At the DFT (r2SCAN) level, Sb substituting for Cd (next to 3 S and 1 Te) in Cd2Zn4S3Te3 [P3m1] (1 in 8) shows a substitution energy of 2.75 eV.
According to optB88-vdW, In substituting for Pd in PdF2 [Pa-3] (1 in 8) (remark: doubtful: it includes the strain energy of another functional's geometry) has a substitution energy of -3.53 eV.
At the DFT (PBEsol) level, Mg$_{5}$MnS$_{6}$ [C2/m] shows a bulk modulus of 80 GPa.
At the hybrid DFT (HSE06) level, a neutral S-on-As antisite in NiAsS [P213] (24-atom cell, from the pure elements) (remark: doubtful: it includes the strain energy of another functional's geometry) shows a formation energy of 0.61 eV.
According to HISS, the (110) surface of BaScAuS3 [Cmcm] (3.8 Å film) has a calculated smallest direct gap of 3.002 eV.
At the r2SCAN+rVV10 level, ordered Ga$_{0.75}$Al$_{0.25}$As [Fmm2] shows a volume of 22.6 Å³/atom.
At the BEEF-vdW level, B$_{4}$AlP$_{3}$As$_{2}$ [Imm2] shows a formation energy of -0.19 eV/atom.
According to DFT (PBEsol), Zr substituting for Nb in NbGe2 [P3212] (1 in 9) has a lattice constant a of 4.959 Å, a lattice constant c of 6.784 Å, a mean distance from the doped site to its 10 nearest neighbours of 2.820 Å and a change in volume per atom of 1.118 %.